## ZnBaGeSe4 (010) surface [Ama2, orthorhombic], Se termination above GeSe2 (out of ZnGeSe2), Zn (out of ZnGeSe2), Se and 2 Ba, from the bulk band edges
HSE06 results
ionization potential: 7.87 eV